{"compound": "a Si dangling bond (backed by two Si and one Ge) with added H near the interface of HfO2/SiO2 on Si0.5Ge0.5(001) strained to Si", "system": "0.6 Å into the Si0.5Ge0.5 from interface 4, the lower (001) face of Si0.5Ge0.5 against SiO2", "method": "hybrid DFT (HSE06)", "remark": "one site in one model; a lower structure may be missing; includes a wider rearrangement of the stack; this method missed its lab check", "binding energy (positive if bound) relative to interstitial H 6.7 Å into the Si0.5Ge0.5 (Fermi level at the VBM of Si0.5Ge0.5) [eV]": 2.25}